At the DFT (r2SCAN) level, NaSm3GeS7 (#173) shows a NLO coefficient d_powder of 2.89 pm/V, a maximum second-order NLO coefficient d for co-polarized fundamental and SH waves of 3.39 pm/V and a Miller's delta of 0.017 pm/V. According to DFT (r2SCAN), Tl3Ga9O2S13 (#174) has a NLO coefficient d_powder of 5.11 pm/V, a maximum second-order NLO coefficient d for co-polarized fundamental and SH waves of 7.41 pm/V and a Miller's delta of 0.057 pm/V. According to DFT (r2SCAN), w-boron nitride (#186) has a NLO coefficient d_powder of 1.39 pm/V, a maximum second-order NLO coefficient d for co-polarized fundamental and SH waves of 2.59 pm/V and a Miller's delta of 0.034 pm/V. According to DFT (r2SCAN), Ca2InGaO5 (Cmc21) has a NLO coefficient d_powder of 1.40 pm/V, a maximum second-order NLO coefficient d for co-polarized fundamental and SH waves of 2.44 pm/V and a Miller's delta of 0.069 pm/V. At the DFT (r2SCAN) level, Ag2Al2Se3S (#5) shows a NLO coefficient d_powder of 7.53 pm/V, a maximum second-order NLO coefficient d for co-polarized fundamental and SH waves of 10.6 pm/V and a Miller's delta of 0.064 pm/V. According to DFT (r2SCAN), Ag2ZnSiO4 (#7) has a NLO coefficient d_powder of 9.45 pm/V, a maximum second-order NLO coefficient d for co-polarized fundamental and SH waves of 22.2 pm/V and a Miller's delta of 0.335 pm/V. According to DFT (r2SCAN), indium(III) telluride (#109) has a NLO coefficient d_powder of 9.35 pm/V, a maximum second-order NLO coefficient d for co-polarized fundamental and SH waves of 18.8 pm/V and a Miller's delta of 0.054 pm/V. According to DFT (r2SCAN), P2TeSe6 (#146) has a NLO coefficient d_powder of 59.4 pm/V, a maximum second-order NLO coefficient d for co-polarized fundamental and SH waves of 74.1 pm/V and a Miller's delta of 0.074 pm/V. According to DFT (r2SCAN), CaMgP2Se6 (#146) has a NLO coefficient d_powder of 10.3 pm/V, a maximum second-order NLO coefficient d for co-polarized fundamental and SH waves of 14.7 pm/V and a Miller's delta of 0.097 pm/V. At the DFT (r2SCAN) level, germanium (#96) shows a NLO coefficient d_powder of 0.00 pm/V and a maximum second-order NLO coefficient d for co-polarized fundamental and SH waves of 0.00 pm/V. According to DFT (r2SCAN), KZnSb (#187) has a NLO coefficient d_powder of 112 pm/V, a maximum second-order NLO coefficient d for co-polarized fundamental and SH waves of 163 pm/V and a Miller's delta of 0.202 pm/V. At the DFT (r2SCAN) level, Rb2Ca2Si3O9 (#7) shows a NLO coefficient d_powder of 0.51 pm/V, a maximum second-order NLO coefficient d for co-polarized fundamental and SH waves of 0.81 pm/V and a Miller's delta of 0.154 pm/V. At the DFT (r2SCAN) level, magnesium tin nitride (#122) shows a NLO coefficient d_powder of 5.10 pm/V, a maximum second-order NLO coefficient d for co-polarized fundamental and SH waves of 6.97 pm/V and a Miller's delta of 0.051 pm/V. At the DFT (r2SCAN) level, MgZnSe2 (#31) shows a NLO coefficient d_powder of 5.60 pm/V, a maximum second-order NLO coefficient d for co-polarized fundamental and SH waves of 10.3 pm/V and a Miller's delta of 0.076 pm/V. At the DFT (r2SCAN) level, MgAl2TeSe3 (#1) shows a NLO coefficient d_powder of 11.7 pm/V, a maximum second-order NLO coefficient d for co-polarized fundamental and SH waves of 18.8 pm/V and a Miller's delta of 0.143 pm/V. According to DFT (r2SCAN), MgGeF4 (#5) has a NLO coefficient d_powder of 0.57 pm/V, a maximum second-order NLO coefficient d for co-polarized fundamental and SH waves of 1.14 pm/V and a Miller's delta of 0.205 pm/V. According to DFT (r2SCAN), BaNbO2N (#99) has a NLO coefficient d_powder of 17.5 pm/V, a maximum second-order NLO coefficient d for co-polarized fundamental and SH waves of 21.0 pm/V and a Miller's delta of 0.212 pm/V. According to DFT (r2SCAN), BaSi6N8 (#44) has a NLO coefficient d_powder of 2.08 pm/V, a maximum second-order NLO coefficient d for co-polarized fundamental and SH waves of 5.11 pm/V and a Miller's delta of 0.052 pm/V. According to DFT (r2SCAN), Sr6Bi2O11 (#1) has a NLO coefficient d_powder of 2.38 pm/V, a maximum second-order NLO coefficient d for co-polarized fundamental and SH waves of 5.00 pm/V and a Miller's delta of 0.103 pm/V. At the DFT (r2SCAN) level, molybdenum ditelluride (#187) shows a NLO coefficient d_powder of 12.8 pm/V, a maximum second-order NLO coefficient d for co-polarized fundamental and SH waves of 18.5 pm/V and a Miller's delta of 0.007 pm/V. According to DFT (r2SCAN), Cu3NbTeSe3 (#160) has a NLO coefficient d_powder of 14.2 pm/V, a maximum second-order NLO coefficient d for co-polarized fundamental and SH waves of 21.6 pm/V and a Miller's delta of 0.053 pm/V. According to DFT (r2SCAN), NbCoSn (#216) has a NLO coefficient d_powder of 99.8 pm/V, a maximum second-order NLO coefficient d for co-polarized fundamental and SH waves of 136 pm/V, a n of 4.682 and a Miller's delta of 0.011 pm/V. According to DFT (r2SCAN), BaAu2SnSeS3 (P1) has a NLO coefficient d_powder of 13.0 pm/V, a maximum second-order NLO coefficient d for co-polarized fundamental and SH waves of 24.3 pm/V and a Miller's delta of 0.075 pm/V. According to DFT (r2SCAN), Au3NbTe2Se2 (#35) has a NLO coefficient d_powder of 23.6 pm/V, a maximum second-order NLO coefficient d for co-polarized fundamental and SH waves of 36.7 pm/V and a Miller's delta of 0.044 pm/V.